Relaxed structures from a DFT study of these cases:
- an In vacancy with added H near the interface of amorphous HfO2 on amorphous In2O3
- an In vacancy near the interface of amorphous HfO2 on amorphous In2O3

They can include metastable forms and reference structures, such as a clean host or a free molecule. Learned potentials proposed many of the starting structures, and made any amorphous part.

A periodic cell (HHf40In51O158, charge +2), relaxed in r2SCAN:
250
Lattice="11 0 0 0 11 0 0 0 26.2338" pbc="T T T"
O 10.889 9.484 0
O 9.532 7.135 0.239
Hf 7.724 8.154 0.179
O 5.862 9.471 0.229
Hf 5.609 5.454 0.313
O 0.004 4.583 0.436
In 1.857 5.675 0.494
O 3.93 6.442 0.538
In 9.832 0.229 0.596
O 1.083 0.806 0.568
O 7.735 0.895 0.729
O 2.727 3.67 0.991
O 2.793 9.604 1.14
In 5.746 0.338 1.371
In 0.778 2.883 1.383
In 4.394 8.284 1.416
O 3.793 1.256 1.579
O 8.691 9.354 1.626
O 6.533 7.21 1.653
O 9.922 1.978 1.866
In 10.726 8.323 1.873
In 7.938 2.852 2.026
O 5.597 4.596 2.101
O 1.483 7.155 2.082
In 2.15 0.128 2.443
O 6.113 2.002 2.638
In 4.205 3.05 2.686
O 1.015 4.77 2.932
O 0.241 10.147 3.071
O 8.213 4.667 3.153
O 5.646 10.119 3.179
O 1.392 1.95 3.272
In 7.516 9.135 3.286
O 4.307 7.439 3.4
In 6.413 5.966 3.466
In 10.139 5.342 3.597
O 9.973 7.445 3.686
In 2.411 6.41 3.801
In 10.312 1.393 3.885
O 8.281 1.943 4.058
O 3.515 4.489 4.171
In 6.375 0.902 4.536
O 7.126 7.585 4.518
O 2.736 10.515 4.47
O 4.367 1.981 4.629
O 10.442 3.406 4.739
In 1.589 3.581 4.665
In 4.304 9.002 4.855
O 7.955 10.381 4.89
In 0.856 9.571 5.04
O 2.294 8.011 5.288
In 8.271 3.626 5.372
O 6.402 5.015 5.421
O 1.326 5.559 5.597
In 8.94 7.52 5.614
O 10.769 0.451 5.667
O 9.272 5.494 5.693
In 4.816 3.677 5.814
In 3.254 0.839 6.084
O 5.176 10.655 6.105
O 6.722 2.393 6.161
O 1.886 2.545 6.437
O 10.407 8.839 6.45
In 9.052 10.535 6.612
O 4.668 7.865 6.664
In 10.804 4.917 7.013
In 2.671 6.695 7.01
In 6.055 6.27 7.189
O 7.633 7.83 7.216
O 4.199 5.136 7.27
In 0.372 1.568 7.514
O 4.253 2.268 7.468
O 9.747 3.088 7.471
O 1.931 10.853 7.514
In 6.075 1.31 7.794
In 5.854 9.248 7.866
O 7.489 10.734 8.024
O 1.585 4.986 8.186
O 10.193 0.049 8.357
O 10.114 6.349 8.415
In 3.012 3.575 8.525
In 0.387 9.225 8.531
O 7.312 5.073 8.621
O 1.723 7.657 8.596
O 4.789 10.844 8.906
In 8.289 7.108 9.14
O 6.012 7.545 9.134
In 8.749 3.457 9.336
O 1.558 2.118 9.358
In 2.742 0.289 9.458
O 6.681 2.281 9.557
O 9.609 8.797 9.697
In 0.786 6.062 9.786
In 8.745 10.765 9.972
O 10.454 4.395 10.111
O 4.053 4.042 10.242
In 6.047 4.366 10.187
O 1.388 9.985 10.322
O 9.42 1.76 10.578
O 6.764 9.855 10.627
In 5.703 0.664 10.735
In 0.443 2.822 11.096
O 3.721 0.86 11.226
O 3.66 7.385 11.192
In 5.774 7.901 11.204
O 7.837 4.115 11.284
O 7.99 7.185 11.26
O 1.679 4.831 11.509
O 0.485 7.258 11.52
In 2.118 8.625 11.656
O 5.777 5.803 11.75
In 9.67 8.323 11.853
In 3.679 5.398 11.962
O 8.853 10.243 12.067
In 8.324 2.406 12.375
O 6.657 1.131 12.475
In 3.373 2.045 12.846
O 10.195 3.617 12.771
In 7.724 5.667 12.775
O 1.304 1.988 12.864
In 0.173 5.511 12.877
O 4.423 3.729 13.136
O 5.708 8.766 13.164
In 7.176 10.257 13.339
H 10.467 10.153 13.436
O 9.562 6.74 13.482
O 2.922 9.081 13.486
O 10.891 9.278 13.46
O 9.273 1.637 14.07
O 7.197 3.563 14.086
O 3.956 6.125 14.164
O 3.722 0.92 14.517
Hf 0.087 2.589 14.518
O 1.089 4.545 14.472
O 6.753 6.051 14.575
Hf 4.387 8.145 14.682
In 2.079 10.503 14.668
Hf 5.394 4.364 14.799
O 8.373 9.091 14.823
O 1.032 7.161 14.931
O 6.882 0.415 15.172
O 0.475 0.573 15.213
Hf 10.099 8.092 15.172
Hf 7.95 2.3 15.579
O 9.631 3.672 15.644
Hf 2.445 5.545 15.594
O 1.119 8.48 15.604
O 3.503 3.866 15.869
O 5.907 8.392 15.912
O 3.624 9.794 16.032
Hf 4.874 0.665 16.168
O 5.853 2.671 16.188
O 9.205 6.565 16.292
Hf 7.058 6.91 16.43
O 3.327 7.245 16.367
Hf 8.028 10.204 16.549
O 9.115 0.914 16.609
O 0.874 2.548 16.551
O 5.628 5.401 16.678
O 10.026 9.427 16.833
Hf 0.101 0.83 17.335
Hf 9.359 4.753 17.282
O 1.754 5.123 17.424
O 7.985 3.27 17.479
Hf 2.335 8.577 17.456
O 6.163 10.718 17.463
O 3.627 1.213 17.6
Hf 2.524 3.157 17.652
O 7.792 8.429 17.726
O 1.479 10.407 17.794
Hf 6.198 4.04 17.985
O 7.59 5.673 18.21
O 0.67 7.566 18.177
O 4.361 3.489 18.534
O 10.591 4.487 18.782
Hf 9.906 8.649 18.776
O 8.441 10.429 18.785
O 1.477 1.696 18.907
O 10.071 1.587 19.03
Hf 6.533 9.697 19.128
O 3.199 9.075 19.209
Hf 2.914 0.203 19.371
Hf 1.189 5.862 19.389
O 5.825 7.862 19.381
O 3.139 6.289 19.594
O 2.1 3.91 19.65
O 9.075 7.207 19.862
O 4.945 10.773 19.894
Hf 0.21 2.956 20.125
O 6.119 4.487 20.064
Hf 7.15 6.416 20.188
O 10.479 9.897 20.22
Hf 8.926 0.631 20.405
Hf 4.07 3.704 20.512
Hf 4.039 7.669 20.541
O 7.193 1.815 20.582
O 0.525 7.422 20.699
O 3.644 1.733 20.761
O 7.169 10.254 21.045
O 0.264 4.925 21.199
O 1.916 10.774 21.179
O 9.56 2.516 21.334
O 8.418 5.153 21.27
Hf 5.613 0.803 21.528
O 5.492 6.644 21.506
Hf 0.838 9.123 21.727
Hf 7.447 3.502 21.817
Hf 9.893 6.546 21.835
O 1.07 2.482 21.989
O 3.183 4.741 21.99
O 7.81 7.611 21.964
O 5.357 2.873 22.132
O 2.792 8.089 22.05
O 9.327 0.136 22.345
O 10.017 8.54 22.635
O 4.249 10.939 22.715
Hf 2.455 1.072 22.816
Hf 8.05 9.571 22.862
Hf 1.309 4.447 23.025
O 6.468 4.779 23.204
O 0.637 6.458 23.246
Hf 10.224 1.798 23.27
Hf 6.517 6.798 23.366
O 6.784 0.33 23.501
O 8.204 2.781 23.501
Hf 4.448 4.4 23.605
O 6.175 8.831 23.623
O 0.801 0.598 23.799
O 2.988 2.823 23.812
O 1.17 9.041 23.814
O 9.186 6.291 23.875
O 10.753 3.66 24.026
O 4.578 6.435 23.956
Hf 2.648 7.319 23.994
O 2.502 5.233 24.522
Hf 5.041 10.307 24.509
Hf 10.487 7.876 24.668
O 8.6 9.025 24.783
O 3.135 0.414 24.863
O 3.551 8.905 24.909
O 9.355 1.124 25.004
Hf 7.433 1.783 25.086
In 9.412 4.782 25.341
O 6.899 6.561 25.415
O 4.985 3.871 25.499
O 5.49 1.126 25.568
O 1.312 7.401 25.616
Hf 1.811 10.051 25.568
In 3.553 2.227 25.862
O 7.836 3.631 26.194

A periodic cell (HHf40In51O158, charge +1, net moment 1 μB), relaxed in r2SCAN:
250
Lattice="11 0 0 0 11 0 0 0 26.2338" pbc="T T T"
O 10.874 9.491 0.006
O 9.52 7.121 0.221
Hf 7.707 8.144 0.183
Hf 5.652 5.43 0.326
O 5.839 9.45 0.26
O 0.008 4.595 0.443
In 1.849 5.702 0.521
O 3.956 6.407 0.516
In 9.832 0.239 0.603
O 1.07 0.818 0.575
O 7.729 0.893 0.741
O 2.736 3.678 0.994
O 2.807 9.652 1.105
In 5.737 0.323 1.396
In 0.785 2.912 1.42
In 4.321 8.255 1.392
O 3.794 1.262 1.597
O 6.574 7.145 1.645
O 8.687 9.326 1.636
O 9.926 1.984 1.878
In 10.746 8.297 1.868
In 7.94 2.833 2.05
O 5.611 4.564 2.111
O 1.542 7.218 2.07
In 2.146 0.127 2.439
O 6.118 1.986 2.663
In 4.207 3.04 2.708
O 1.051 4.732 2.935
O 8.262 4.648 3.128
O 0.232 10.142 3.066
O 5.662 10.121 3.217
O 1.406 1.93 3.291
In 7.507 9.1 3.29
O 4.293 7.436 3.373
In 6.489 5.899 3.461
In 10.181 5.294 3.625
O 10.023 7.411 3.701
In 2.389 6.387 3.782
In 10.332 1.375 3.888
O 8.291 1.901 4.087
O 3.539 4.458 4.202
O 7.15 7.534 4.51
O 2.741 10.486 4.462
In 6.394 0.869 4.553
O 4.389 1.931 4.654
In 1.594 3.572 4.684
O 10.449 3.368 4.754
In 4.292 8.963 4.844
O 7.952 10.325 4.915
In 0.861 9.533 5.014
O 2.3 7.983 5.299
O 6.441 4.935 5.414
In 8.332 3.543 5.459
O 1.304 5.547 5.605
In 8.977 7.489 5.604
O 10.807 0.431 5.67
O 9.278 5.459 5.717
In 4.841 3.618 5.831
In 3.258 0.801 6.083
O 5.168 10.586 6.141
O 6.736 2.322 6.209
O 1.92 2.532 6.454
O 10.428 8.825 6.451
O 4.676 7.788 6.647
In 9.087 10.525 6.597
In 2.669 6.655 7.017
In 10.794 4.912 7.074
In 6.074 6.21 7.145
O 7.623 7.784 7.172
O 4.226 5.078 7.274
O 9.703 3.036 7.427
In 0.412 1.556 7.522
O 4.26 2.187 7.516
O 1.983 10.829 7.535
In 5.864 9.203 7.796
In 6.084 1.25 7.85
O 7.527 10.677 8.04
O 1.624 4.991 8.175
O 10.242 0.028 8.337
O 10.163 6.45 8.385
In 3.022 3.55 8.521
In 0.444 9.194 8.521
O 7.3 5.036 8.598
O 1.789 7.639 8.649
O 4.903 10.749 9.018
In 8.298 7.063 9.071
O 6.083 7.618 9.166
In 8.76 3.377 9.336
O 1.605 2.09 9.369
In 2.831 0.298 9.464
O 6.729 2.212 9.599
O 9.633 8.823 9.727
In 0.764 6.014 9.792
O 10.529 4.256 9.929
In 8.797 10.769 9.908
O 4.068 4.01 10.242
In 6.067 4.32 10.191
O 1.44 10.002 10.298
O 9.434 1.663 10.634
In 5.814 0.556 10.837
O 7.152 9.898 11.005
In 0.461 2.85 11.114
O 7.989 7.037 11.178
O 3.751 7.348 11.167
In 5.862 7.842 11.233
O 3.813 0.836 11.253
O 7.874 4.067 11.255
O 1.672 4.852 11.514
O 0.537 7.282 11.529
In 2.22 8.599 11.536
In 9.643 8.126 11.747
O 5.803 5.74 11.762
In 3.694 5.375 11.948
In 8.357 2.406 12.401
O 6.752 1.073 12.576
O 9.339 9.943 12.712
O 1.278 1.898 12.829
In 3.342 2.066 12.815
O 10.216 3.696 12.789
In 7.747 5.572 12.809
In 0.251 5.566 12.995
O 4.422 3.718 13.133
O 5.711 8.744 13.165
O 9.509 6.756 13.434
O 2.895 9.069 13.425
In 7.254 10.16 13.408
O 10.437 9.564 13.645
O 9.253 1.632 14.087
O 7.21 3.609 14.086
O 3.928 6.116 14.149
O 1.235 4.325 14.4
O 3.696 0.995 14.53
Hf 0.051 2.63 14.482
O 6.713 6.1 14.538
In 2.159 10.541 14.627
H 10.754 10.938 14.609
O 0.826 6.811 14.737
Hf 4.361 8.13 14.666
Hf 5.372 4.401 14.798
O 8.22 8.85 15.045
O 0.381 0.515 15.115
O 6.893 0.376 15.205
Hf 10.174 8.059 15.204
Hf 7.943 2.3 15.565
Hf 2.374 5.568 15.554
O 1.036 8.888 15.576
O 9.659 3.677 15.672
O 3.51 3.913 15.894
O 5.777 8.362 15.989
O 3.647 9.845 16.001
Hf 4.877 0.676 16.181
O 5.842 2.675 16.158
O 9.231 6.559 16.322
O 3.199 7.29 16.293
Hf 7.087 6.989 16.367
O 0.93 2.413 16.484
O 9.107 0.93 16.62
O 5.644 5.438 16.649
Hf 8.021 10.203 16.609
O 10.01 9.472 16.89
Hf 9.329 4.772 17.3
Hf 0.038 0.863 17.422
O 1.678 5.105 17.384
Hf 2.225 8.652 17.352
O 7.953 3.283 17.463
O 6.146 10.746 17.506
O 3.63 1.221 17.618
Hf 2.517 3.175 17.623
O 7.77 8.446 17.785
O 1.45 10.49 17.834
Hf 6.175 4.077 17.96
O 0.629 7.577 18.106
O 7.569 5.699 18.202
O 4.341 3.511 18.519
O 10.564 4.496 18.791
Hf 9.892 8.66 18.81
O 8.42 10.458 18.819
O 1.447 1.74 18.926
O 10.038 1.626 19.059
O 3.128 9.089 19.141
Hf 6.512 9.711 19.157
Hf 2.885 0.214 19.366
Hf 1.169 5.883 19.352
O 5.788 7.883 19.372
O 2.083 3.943 19.633
O 3.113 6.296 19.574
O 9.035 7.22 19.879
O 4.898 10.736 19.941
Hf 0.2 2.991 20.146
O 6.092 4.508 20.051
Hf 7.112 6.433 20.174
O 10.462 9.941 20.231
Hf 8.897 0.654 20.441
Hf 4.049 3.726 20.5
Hf 3.993 7.712 20.486
O 7.166 1.834 20.599
O 0.476 7.464 20.63
O 3.638 1.752 20.751
O 7.149 10.282 21.069
O 0.248 4.955 21.188
O 1.895 10.799 21.188
O 8.387 5.173 21.268
O 9.541 2.538 21.355
Hf 5.583 0.822 21.539
O 5.444 6.681 21.48
Hf 0.821 9.138 21.716
Hf 7.418 3.527 21.829
Hf 9.867 6.562 21.824
O 1.057 2.511 21.998
O 3.155 4.745 21.983
O 7.774 7.632 21.973
O 2.759 8.118 22.017
O 5.332 2.895 22.137
O 9.303 0.157 22.374
O 9.995 8.555 22.623
O 4.228 10.965 22.735
Hf 2.433 1.095 22.829
Hf 8.031 9.585 22.88
Hf 1.287 4.478 23.024
O 6.434 4.813 23.189
O 0.647 6.5 23.2
Hf 10.201 1.831 23.291
Hf 6.448 6.832 23.342
O 6.761 0.355 23.523
O 8.169 2.802 23.514
Hf 4.416 4.417 23.604
O 6.154 8.861 23.638
O 0.78 0.634 23.818
O 2.975 2.838 23.821
O 1.147 9.073 23.802
O 9.214 6.301 23.871
O 4.526 6.463 23.916
O 10.727 3.696 24.024
Hf 2.613 7.338 23.972
O 2.478 5.25 24.517
Hf 5.018 10.327 24.527
Hf 10.474 7.891 24.657
O 8.591 9.038 24.791
O 3.118 0.438 24.871
O 3.527 8.922 24.894
O 9.338 1.16 25.024
Hf 7.412 1.804 25.105
In 9.408 4.821 25.376
O 6.876 6.575 25.383
O 4.994 3.873 25.484
O 5.478 1.125 25.601
O 1.295 7.413 25.6
Hf 1.789 10.075 25.566
In 3.547 2.242 25.876
O 7.811 3.662 26.214

A periodic cell (HHf40In51O158, charge +1, net moment 1 μB), relaxed in r2SCAN:
250
Lattice="11 0 0 0 11 0 0 0 26.2338" pbc="T T T"
O 10.877 9.498 0.007
O 9.521 7.133 0.226
Hf 7.708 8.155 0.183
Hf 5.647 5.443 0.327
O 5.841 9.459 0.257
O 0.001 4.6 0.446
In 1.845 5.706 0.523
O 3.95 6.418 0.517
In 9.831 0.245 0.601
O 1.072 0.826 0.573
O 7.729 0.9 0.738
O 2.732 3.683 0.996
O 2.807 9.657 1.108
In 5.736 0.332 1.391
In 0.782 2.916 1.42
In 4.327 8.265 1.393
O 3.792 1.268 1.595
O 6.568 7.16 1.648
O 8.686 9.338 1.636
O 9.925 1.988 1.879
In 10.743 8.305 1.869
In 7.938 2.838 2.045
O 5.605 4.574 2.111
O 1.535 7.22 2.073
In 2.144 0.133 2.44
O 6.115 1.993 2.66
In 4.205 3.047 2.707
O 1.044 4.733 2.937
O 8.248 4.647 3.143
O 0.231 10.147 3.069
O 5.657 10.125 3.21
O 1.401 1.932 3.292
In 7.505 9.106 3.288
O 4.294 7.434 3.373
In 6.468 5.913 3.465
In 10.172 5.298 3.617
O 10.011 7.414 3.695
In 2.385 6.39 3.782
In 10.327 1.378 3.89
O 8.287 1.902 4.082
O 3.533 4.464 4.202
In 6.389 0.874 4.549
O 7.14 7.545 4.511
O 2.74 10.489 4.46
O 4.384 1.939 4.652
In 1.59 3.573 4.684
O 10.443 3.374 4.76
In 4.288 8.966 4.839
O 7.949 10.329 4.916
In 0.86 9.538 5.018
O 2.294 7.985 5.296
In 8.315 3.558 5.436
O 6.426 4.948 5.417
O 1.304 5.549 5.606
In 8.969 7.495 5.599
O 10.801 0.432 5.672
O 9.269 5.465 5.711
In 4.831 3.625 5.834
In 3.256 0.805 6.081
O 5.17 10.595 6.131
O 6.731 2.333 6.203
O 1.914 2.528 6.453
O 10.425 8.822 6.452
O 4.671 7.794 6.636
In 9.083 10.523 6.6
In 2.661 6.653 7.017
In 10.787 4.907 7.056
In 6.063 6.218 7.154
O 7.627 7.793 7.175
O 4.215 5.082 7.282
O 9.712 3.036 7.44
In 0.407 1.551 7.526
O 4.257 2.192 7.515
O 1.979 10.823 7.527
In 6.083 1.254 7.841
In 5.862 9.207 7.783
O 7.522 10.68 8.041
O 1.605 4.97 8.177
O 10.235 0.021 8.342
O 10.148 6.411 8.399
In 3.01 3.54 8.528
In 0.44 9.188 8.519
O 7.298 5.033 8.596
O 1.77 7.622 8.645
O 4.897 10.747 8.999
In 8.294 7.064 9.071
O 6.054 7.595 9.133
In 8.763 3.38 9.337
O 1.595 2.075 9.374
In 2.828 0.286 9.457
O 6.725 2.218 9.593
O 9.637 8.813 9.735
In 0.755 5.981 9.799
In 8.788 10.751 9.917
O 10.515 4.239 10.002
O 4.054 4.002 10.249
In 6.051 4.317 10.171
O 1.435 9.996 10.291
O 9.416 1.647 10.645
In 5.816 0.553 10.817
O 7.108 9.865 10.97
In 0.455 2.798 11.142
O 3.824 0.847 11.23
O 7.966 7.075 11.171
O 3.718 7.339 11.168
In 5.822 7.842 11.193
O 7.86 4.079 11.254
O 1.667 4.809 11.537
O 0.536 7.24 11.522
In 2.184 8.587 11.543
O 5.785 5.745 11.734
In 9.661 8.111 11.756
In 3.683 5.368 11.965
In 8.339 2.42 12.399
O 6.797 1.026 12.548
O 9.31 9.961 12.694
O 1.298 1.834 12.841
In 3.359 2.054 12.808
O 10.211 3.592 12.845
In 7.72 5.597 12.766
In 0.235 5.502 13.005
O 4.441 3.71 13.137
O 5.653 8.713 13.135
O 9.492 6.689 13.398
O 2.828 9.096 13.43
In 7.198 10.094 13.386
O 10.457 9.453 13.542
H 9.603 0.55 14.03
O 9.317 1.476 14.049
O 7.218 3.451 14.092
O 3.921 6.124 14.147
O 1.31 4.267 14.38
O 3.73 0.956 14.496
O 6.742 5.974 14.546
Hf 0.164 2.619 14.563
In 2.041 10.585 14.581
O 0.804 6.756 14.719
Hf 4.296 8.148 14.654
Hf 5.382 4.336 14.819
O 8.214 8.815 14.997
O 6.899 0.342 15.185
Hf 10.172 8.019 15.171
O 0.504 0.671 15.275
Hf 2.378 5.579 15.549
Hf 7.893 2.244 15.636
O 9.599 3.584 15.619
O 1.004 8.889 15.599
O 3.525 3.914 15.906
O 5.77 8.319 15.92
O 3.596 9.85 15.996
Hf 4.828 0.622 16.175
O 5.847 2.647 16.199
O 9.22 6.499 16.28
O 3.177 7.309 16.281
Hf 7.081 6.95 16.356
O 9.109 0.872 16.606
O 0.837 2.639 16.631
Hf 8.021 10.143 16.589
O 5.648 5.413 16.667
O 9.983 9.359 16.863
Hf 9.345 4.726 17.264
Hf 0.085 0.904 17.371
O 1.734 5.159 17.404
Hf 2.236 8.678 17.367
O 7.959 3.243 17.484
O 6.144 10.713 17.479
O 3.591 1.217 17.591
Hf 2.531 3.21 17.654
O 7.729 8.412 17.76
O 1.402 10.474 17.897
Hf 6.191 4.064 17.989
O 0.653 7.585 18.123
O 7.602 5.668 18.201
O 4.367 3.483 18.55
O 10.569 4.527 18.78
Hf 9.929 8.663 18.826
O 8.434 10.423 18.806
O 1.467 1.746 18.947
O 10.035 1.644 19.041
O 3.156 9.098 19.145
Hf 6.515 9.709 19.149
Hf 2.881 0.226 19.382
Hf 1.178 5.899 19.354
O 5.791 7.886 19.385
O 2.091 3.959 19.642
O 3.126 6.301 19.599
O 9.039 7.239 19.877
O 4.914 10.771 19.921
Hf 0.197 3.002 20.133
O 6.102 4.521 20.063
Hf 7.125 6.442 20.17
O 10.461 9.957 20.254
Hf 8.914 0.654 20.419
Hf 4.058 3.732 20.52
Hf 4.001 7.717 20.505
O 7.176 1.842 20.59
O 0.471 7.487 20.632
O 3.632 1.759 20.774
O 7.152 10.287 21.061
O 0.249 4.968 21.188
O 1.905 10.798 21.195
O 9.546 2.546 21.349
O 8.395 5.183 21.271
Hf 5.595 0.828 21.535
O 5.456 6.683 21.488
Hf 0.822 9.15 21.731
Hf 7.429 3.533 21.826
Hf 9.871 6.573 21.828
O 1.059 2.521 21.993
O 3.161 4.756 21.994
O 7.782 7.64 21.972
O 2.759 8.124 22.029
O 5.343 2.902 22.136
O 9.3 0.172 22.366
O 9.996 8.566 22.634
O 4.236 10.968 22.73
Hf 2.443 1.106 22.824
Hf 8.034 9.596 22.876
Hf 1.288 4.486 23.021
O 6.441 4.815 23.195
O 0.644 6.508 23.203
Hf 10.207 1.836 23.281
Hf 6.461 6.835 23.345
O 6.767 0.361 23.52
O 8.178 2.81 23.513
Hf 4.422 4.427 23.613
O 6.157 8.866 23.634
O 0.784 0.636 23.805
O 2.981 2.846 23.822
O 1.149 9.076 23.813
O 9.21 6.308 23.874
O 4.535 6.469 23.926
O 10.732 3.701 24.023
Hf 2.617 7.342 23.982
O 2.479 5.256 24.52
Hf 5.021 10.332 24.523
Hf 10.474 7.898 24.664
O 8.59 9.048 24.792
O 3.121 0.444 24.866
O 3.531 8.928 24.899
O 9.343 1.164 25.019
Hf 7.417 1.807 25.099
In 9.408 4.82 25.369
O 6.88 6.581 25.389
O 4.992 3.881 25.492
O 5.48 1.132 25.596
O 1.294 7.415 25.605
Hf 1.793 10.083 25.568
In 3.547 2.248 25.876
O 7.814 3.663 26.212

A periodic cell (HHf40In51O158, charge +1, net moment 1 μB), relaxed in r2SCAN:
250
Lattice="11 0 0 0 11 0 0 0 26.2338" pbc="T T T"
O 10.879 9.489 0.006
O 9.525 7.116 0.217
Hf 7.714 8.144 0.183
Hf 5.67 5.412 0.326
O 5.843 9.444 0.266
O 0.012 4.597 0.443
In 1.856 5.702 0.524
O 3.972 6.394 0.517
In 9.832 0.237 0.594
O 1.078 0.815 0.574
O 7.731 0.896 0.738
O 2.745 3.677 0.991
O 2.815 9.653 1.101
In 5.747 0.317 1.399
In 0.796 2.91 1.407
In 4.32 8.248 1.379
O 3.807 1.261 1.598
O 8.698 9.335 1.629
O 6.609 7.144 1.661
O 9.936 1.985 1.862
In 10.756 8.303 1.87
In 7.951 2.833 2.046
O 5.625 4.56 2.117
O 1.554 7.226 2.071
In 2.163 0.128 2.437
O 6.133 1.983 2.66
In 4.221 3.037 2.71
O 1.066 4.743 2.927
O 8.27 4.637 3.145
O 0.258 10.139 3.07
O 5.683 10.116 3.226
O 1.426 1.937 3.279
In 7.524 9.071 3.282
O 4.316 7.431 3.361
In 6.498 5.901 3.468
In 10.193 5.303 3.616
O 9.99 7.414 3.681
In 2.411 6.39 3.775
In 10.356 1.376 3.866
O 8.316 1.889 4.077
O 3.555 4.462 4.201
In 6.423 0.867 4.543
O 7.142 7.537 4.539
O 2.783 10.487 4.455
O 4.417 1.933 4.651
O 10.465 3.37 4.737
In 1.605 3.582 4.675
In 4.33 8.959 4.835
O 7.977 10.312 4.896
In 0.907 9.539 5.017
O 2.335 7.982 5.289
In 8.355 3.546 5.437
O 6.459 4.941 5.42
O 10.855 0.444 5.645
O 1.314 5.554 5.598
In 8.982 7.494 5.618
O 9.295 5.465 5.71
In 4.86 3.624 5.831
In 3.295 0.804 6.079
O 6.763 2.33 6.191
O 5.215 10.601 6.157
O 1.962 2.545 6.439
O 10.452 8.823 6.428
In 9.134 10.537 6.549
O 4.712 7.798 6.639
In 2.698 6.642 7.002
In 10.8 4.934 7.079
In 6.107 6.221 7.145
O 7.646 7.8 7.21
O 4.252 5.086 7.278
O 9.718 3.044 7.418
In 0.453 1.579 7.494
O 4.293 2.195 7.511
O 2.041 10.829 7.519
In 6.113 1.246 7.82
In 5.9 9.21 7.79
O 7.59 10.71 8.014
O 1.631 4.975 8.169
O 10.332 0.015 8.271
O 10.168 6.484 8.38
In 3.03 3.534 8.515
In 0.446 9.133 8.523
O 7.318 5.076 8.616
O 1.816 7.615 8.617
O 4.954 10.756 9.048
In 8.325 7.121 9.141
O 6.073 7.648 9.191
In 8.761 3.425 9.324
O 1.605 2.074 9.355
In 2.82 0.254 9.469
O 6.726 2.244 9.57
In 0.777 6.012 9.785
O 9.657 8.86 9.751
In 8.918 10.844 9.799
O 10.533 4.268 9.916
O 4.07 4.006 10.233
In 6.061 4.346 10.173
O 1.448 9.947 10.298
O 9.42 1.698 10.61
In 5.761 0.696 10.814
O 7.123 9.897 10.796
In 0.464 2.853 11.099
O 3.764 0.872 11.244
O 7.972 7.132 11.235
O 3.654 7.32 11.213
In 5.764 7.781 11.244
O 7.857 4.078 11.253
O 1.653 4.798 11.518
O 0.468 7.218 11.496
In 2.099 8.564 11.652
O 5.773 5.72 11.773
O 8.227 10.005 11.828
In 9.638 8.266 11.885
In 3.656 5.334 11.957
In 8.31 2.405 12.397
O 6.65 1.086 12.579
O 1.243 1.877 12.822
O 10.193 3.643 12.77
In 7.732 5.598 12.813
In 3.299 2.04 12.862
In 0.204 5.531 12.977
O 4.398 3.69 13.144
O 5.646 8.767 13.118
O 10.586 9.25 13.443
O 9.478 6.664 13.454
O 2.901 9.041 13.48
In 7.054 10.219 13.597
O 9.184 1.601 14.077
O 7.183 3.629 14.084
O 3.902 6.092 14.156
O 1.2 4.298 14.399
Hf 0.014 2.59 14.464
O 6.657 6.128 14.536
H 10.694 10.906 14.488
O 3.648 0.951 14.563
O 0.826 6.788 14.728
Hf 4.349 8.099 14.692
In 2.111 10.48 14.683
Hf 5.341 4.411 14.801
O 0.304 0.45 15.036
O 8.282 9.051 14.968
Hf 10.227 8.139 15.077
O 6.821 0.46 15.271
Hf 7.914 2.346 15.58
Hf 2.34 5.55 15.554
O 9.652 3.678 15.657
O 1.067 8.841 15.678
O 3.476 3.895 15.892
O 5.848 8.425 15.912
O 3.654 9.825 16.049
Hf 4.829 0.666 16.221
O 5.822 2.719 16.187
O 9.177 6.591 16.277
O 3.221 7.258 16.318
Hf 7.078 6.977 16.38
O 0.922 2.326 16.452
O 9.073 0.975 16.633
Hf 8.017 10.239 16.632
O 5.615 5.464 16.657
O 10.025 9.564 16.912
Hf 9.333 4.811 17.267
Hf 0.004 0.804 17.425
O 1.629 5.082 17.376
Hf 2.239 8.61 17.403
O 7.95 3.333 17.457
O 6.12 10.742 17.527
Hf 2.481 3.157 17.619
O 3.612 1.236 17.655
O 7.778 8.46 17.765
O 1.473 10.471 17.84
Hf 6.152 4.092 17.956
O 0.612 7.565 18.14
O 7.552 5.72 18.199
O 4.307 3.537 18.512
O 10.533 4.495 18.792
Hf 9.877 8.659 18.788
O 8.393 10.464 18.834
O 1.418 1.726 18.925
O 10.023 1.602 19.061
O 3.123 9.088 19.196
Hf 6.493 9.711 19.172
Hf 2.864 0.209 19.384
Hf 1.14 5.87 19.366
O 5.777 7.877 19.366
O 2.058 3.932 19.635
O 3.09 6.297 19.552
O 9.033 7.217 19.876
O 4.891 10.753 19.945
O 6.081 4.503 20.049
Hf 0.175 2.983 20.139
Hf 7.111 6.429 20.17
O 10.458 9.92 20.218
Hf 8.879 0.653 20.448
Hf 4.03 3.723 20.495
Hf 3.983 7.686 20.498
O 7.154 1.833 20.601
O 0.48 7.44 20.663
O 3.617 1.755 20.764
O 7.133 10.283 21.083
O 0.23 4.945 21.196
O 1.878 10.8 21.202
O 8.375 5.173 21.272
O 9.523 2.537 21.354
Hf 5.571 0.826 21.544
O 5.449 6.671 21.481
Hf 0.813 9.13 21.715
Hf 7.406 3.527 21.829
Hf 9.858 6.561 21.829
O 1.038 2.506 22.001
O 3.146 4.753 21.978
O 7.771 7.638 21.971
O 2.756 8.107 22.025
O 5.321 2.898 22.137
O 9.305 0.152 22.374
O 9.993 8.553 22.627
O 4.222 10.961 22.739
Hf 2.423 1.094 22.833
Hf 8.029 9.582 22.885
Hf 1.279 4.473 23.027
O 6.43 4.808 23.198
O 0.631 6.489 23.221
Hf 10.196 1.832 23.288
Hf 6.455 6.827 23.344
O 6.759 0.355 23.531
O 8.163 2.8 23.512
Hf 4.409 4.42 23.601
O 6.157 8.857 23.648
O 0.774 0.636 23.83
O 2.965 2.841 23.819
O 1.147 9.07 23.803
O 9.193 6.303 23.871
O 4.527 6.465 23.911
O 10.719 3.695 24.029
Hf 2.615 7.335 23.976
O 2.48 5.249 24.517
Hf 5.018 10.325 24.528
Hf 10.477 7.887 24.659
O 8.598 9.042 24.795
O 3.119 0.439 24.87
O 3.53 8.918 24.898
O 9.333 1.163 25.022
Hf 7.407 1.805 25.102
In 9.408 4.828 25.379
O 6.872 6.578 25.389
O 4.997 3.867 25.479
O 5.478 1.12 25.605
O 1.301 7.415 25.606
Hf 1.79 10.074 25.564
In 3.552 2.239 25.875
O 7.803 3.675 26.218
